DFT results

[r2SCAN meta-GGA] Cl at the Σ11 (113)[1-10] symmetric tilt grain boundary in fcc Cu, substituting on the most open Cu site, one solute atom per 0.85 nm² (remark: this method missed its lab check): dopant or impurity segregation energy, bulk Cu substitutional site as zero (negative if trapped) = -0.38 eV